DFT results

Within GGA-PBEsol, ordered ScIn0.5Ga0.5O3 [R3] is found to have a lowest optical phonon at the zone centre (negative if imaginary) of 161.3 cm⁻¹, a mean electronic relative permittivity of 4.727, a long-wavelength refractive index (mean over directions) of 2.174 and a birefringence (extraordinary less ordinary index) of -0.074.

Within PET-OMat-S (machine-learned potential), α-GeTe [R3m] is found to have a lowest optical phonon at the zone centre (negative if imaginary) of 98.33 cm⁻¹.

Within rVV10, WTaTe4 [P-3m1] is found to have a lowest optical phonon at the zone centre (negative if imaginary) of 13.07 cm⁻¹.

Within GGA-PBEsol, ScCdInO4 [R3m] (at 2.5 GPa) is found to have a lowest optical phonon at the zone centre (negative if imaginary) of 54.00 cm⁻¹, a mean electronic relative permittivity of 4.950 and a long-wavelength refractive index (mean over directions) of 2.225.

InBNP [P3m1] was studied in SevenNet-0 (machine-learned potential), where its lowest optical phonon at the zone centre (negative if imaginary) equals 113.8 cm⁻¹.

ordered In0.5Ga0.5N [P3m1] (-0.75% biaxial strain in the (0001) plane) was studied in PET-OMAD-S (machine-learned potential), where its lowest optical phonon at the zone centre (negative if imaginary) equals 99.81 cm⁻¹.

CrB-type CaSi [Cmcm] (at 4 GPa) was studied in PET-OMat-S (machine-learned potential), where its lowest optical phonon at the zone centre (negative if imaginary) equals 165.8 cm⁻¹.

manganese tetraphosphide (MnP4) [I4/mmm] (started as I4/mmm) was studied in PET-OMat-S (machine-learned potential) (remark: not the ground state), where its lowest optical phonon at the zone centre (negative if imaginary) equals -216.8 cm⁻¹.

Within SevenNet-0 (machine-learned potential), Ga3PAs2 [P3m1] (+1.5% biaxial strain in the (0001) plane) is found to have a lowest optical phonon at the zone centre (negative if imaginary) of 59.16 cm⁻¹.

Within GGA-PBE, Ga2AlAs3 [I-4m2] is found to have a lowest optical phonon at the zone centre (negative if imaginary) of 71.97 cm⁻¹.

B20 CoSi [P213] (-0.5% biaxial strain in the (001) plane) was studied in PET-OMat-S (machine-learned potential), where its lowest optical phonon at the zone centre (negative if imaginary) equals 182.7 cm⁻¹.

BiFe2SbO6 [Cm] was studied in PET-OMat-S (machine-learned potential), where its lowest optical phonon at the zone centre (negative if imaginary) equals 29.32 cm⁻¹.

Within GGA-PBEsol, AuIn2Sn2 [I4mm] is found to have a lowest optical phonon at the zone centre (negative if imaginary) of 23.58 cm⁻¹.

AgYO2 [P63/mmc] (-1.5% biaxial strain in the (11-20) plane) was studied in GGA-PBEsol, where its lowest optical phonon at the zone centre (negative if imaginary) equals 17.31 cm⁻¹, its mean electronic relative permittivity equals 5.169 and its long-wavelength refractive index (mean over directions) equals 2.273.

Ga3SbN4 [Cm] was studied in GGA-PBEsol, where its lowest optical phonon at the zone centre (negative if imaginary) equals 76.69 cm⁻¹.

VCoSi [F-43m] (+1% uniaxial strain along [001]) was studied in GGA-PBE, where its lowest optical phonon at the zone centre (negative if imaginary) equals 288.2 cm⁻¹.

Pt2AuAg [P2/m] was studied in PET-MAD-S 1.6 (machine-learned potential), where its lowest optical phonon at the zone centre (negative if imaginary) equals 63.53 cm⁻¹.

Within PET-OMat-S (machine-learned potential), MnFe6Pt2Ni [P4mm] is found to have a lowest optical phonon at the zone centre (negative if imaginary) of 57.30 cm⁻¹.

LiW3S6 [P-3m1] was studied in GFN1-xTB (tight binding), where its lowest optical phonon at the zone centre (negative if imaginary) equals 27.05 cm⁻¹.

Fe2PdPtNi4 [Pmm2] was studied in EAM (force field), where its lowest optical phonon at the zone centre (negative if imaginary) equals 104.0 cm⁻¹.

Within WC, cubic LAO [Pm-3m] is found to have a lowest optical phonon at the zone centre (negative if imaginary) of 157.3 cm⁻¹.

Within PBE+D3(BJ)+SOC, strontiofluorite (strontium fluoride) (-2% biaxial strain in the (110) plane) is found to have a lowest optical phonon at the zone centre (negative if imaginary) of 234.1 cm⁻¹.

α-calcium fluoride was studied in GGA-PBE, where its lowest optical phonon at the zone centre (negative if imaginary) equals 229.8 cm⁻¹.

ω-Nb [P6/mmm] was studied in PET-OMat-S (machine-learned potential), where its lowest optical phonon at the zone centre (negative if imaginary) equals -171.1 cm⁻¹.

Al2Si2O7 [Fd-3m] (at 6 GPa) was studied in GGA-PBEsol, where its lowest optical phonon at the zone centre (negative if imaginary) equals -171.0 cm⁻¹, its mean electronic relative permittivity equals 3.552, its long-wavelength refractive index (mean over directions) equals 1.885 and its birefringence (extraordinary less ordinary index) equals 0.000. When Al2Si2O7 (high-pressure phase) is measured, the refractive index is 1.757 (at 589 nm, mean index, synthesised above about 100 kbar, possible OH content).

Within PBE+D3(BJ), TiSnSe4 [P3m1] (+1.5% uniaxial strain along [0001]) is found to have a lowest optical phonon at the zone centre (negative if imaginary) of 20.42 cm⁻¹.

Be2RuPt [P4/mmm] (at 2 GPa) was studied in GGA-PBEsol, where its lowest optical phonon at the zone centre (negative if imaginary) equals 118.5 cm⁻¹.

A 2D form of ordered AlSe0.5S0.5 was studied in r²SCAN, where its lowest optical phonon at the zone centre (negative if imaginary) equals 77.05 cm⁻¹.

A 2D form of ZrSSe was studied in r²SCAN, where its lowest optical phonon at the zone centre (negative if imaginary) equals 119.9 cm⁻¹.

rhombohedral trinickel diselenide (-1% biaxial strain in the (0001) plane) was studied in GGA-PBEsol, where its lowest optical phonon at the zone centre (negative if imaginary) equals 159.1 cm⁻¹.

VPtS4 [P2/m] was studied in PBE+D3(BJ), where its lowest optical phonon at the zone centre (negative if imaginary) equals -124.1 cm⁻¹.

ordered MgGa0.5Al1.5O4 [C2/m] was studied in MACE-MPA-0 (machine-learned potential), where its lowest optical phonon at the zone centre (negative if imaginary) equals 158.9 cm⁻¹.